Computed values

crystal  space group  functional  remark  result
hexagonal As2PdZr2  P63/mmc  r2SCAN  -  11 component of the elastic stiffness tensor in Voigt notation 228 GPa; 12 component of the elastic stiffness tensor in Voigt notation 149 GPa; 13 component of the elastic stiffness tensor in Voigt notation 97.0 GPa; 33 component of the elastic stiffness tensor in Voigt notation 163 GPa; 44 component of the elastic stiffness tensor in Voigt notation 71.8 GPa
Y3HfAl8  R3m  r2SCAN  -  resistivity × MFP, worst axis 34.2 ×10⁻¹⁶ Ω m²
tetragonal CoNi3Sc2Si4  P-4m2  r2SCAN  -  resistivity × MFP, worst axis 19.4 ×10⁻¹⁶ Ω m²
orthorhombic Pt3RhV2  Pmm2  r2SCAN  -  11 component of the elastic stiffness tensor in Voigt notation 479 GPa; 12 component of the elastic stiffness tensor in Voigt notation 182 GPa; 13 component of the elastic stiffness tensor in Voigt notation 113 GPa; 22 component of the elastic stiffness tensor in Voigt notation 355 GPa; 23 component of the elastic stiffness tensor in Voigt notation 232 GPa; 33 component of the elastic stiffness tensor in Voigt notation 376 GPa
gunningite (ZnSO4·H2O)  -  r2SCAN shifted to the HSE06 gap  -  photon energy hν at the 1 per micron onset of direct absorption 7.90 eV; calculated absorption onset relative to the band gap 1.27 eV; photon energy hν at the 10 per micron onset of direct absorption 8.71 eV; direct contribution to the absorption coefficient at 589 nm 0.00 per μm; photovoltaic efficiency limit of a 0.5 μm film from direct optical transitions 0.0 %
orthorhombic BaBi2Se4  Cmcm  r2SCAN+rVV10  -  volume 30.5 Å³/atom
RbTl2Rh3F12  R-3m  r2SCAN  -  electron density-of-states effective mass 7.1 m₀; conduction band effective density of states Nc at 300 K 4.8e+20 cm⁻³; energy offset of the second conduction band from the first 0.00 eV; effective mass of holes 7.7 m₀; valence-band density-of-states effective mass 8.5 m₀; effective density of states at the valence band edge at 300 K 6.2e+20 cm⁻³
NiCrTiS4  Imma  r2SCAN  metallic, and in good metals electrons carry most of the heat  K/G 1.98; longitudinal wave velocity 6.08 km/s; transverse sound velocity 3.34 km/s; average elastic wave velocity vm 3.72 km/s; Debye temperature 430 K; minimum lattice thermal conductivity κ_min 1.1 W/(m K)
Rb2NpF6  Cmcm  r2SCAN shifted to the HSE06 gap  -  refractive index along the a axis at 589 nm 1.54; b-axis refractive index at 589 nm 1.53; index of refraction along c at a wavelength of 589 nm 1.51
orthorhombic As2LaNi5  Immm  r2SCAN  -  Vzz(La) -4.42 ×10²¹ V/m²; La quadrupolar asymmetry parameter ηQ 0.48; La quadrupolar coupling magnitude 22.0 MHz; position of the highest-frequency peak in the lanthanum NQR spectrum 4.60 MHz; Vzz(As) -5.72 ×10²¹ V/m²; As quadrupolar asymmetry parameter ηQ 0.78
Ag8Au2Ga  C2/m  r2SCAN  -  resistivity × MFP, worst axis 12.2 ×10⁻¹⁶ Ω m²
monoclinic Mo5Nb2Ti5  C2/m  r2SCAN  -  reflectivity at 450 nm 55 %; reflectivity at 550 nm 56 %; reflectivity at 633 nm 60 %; reflectivity at 650 nm 61 %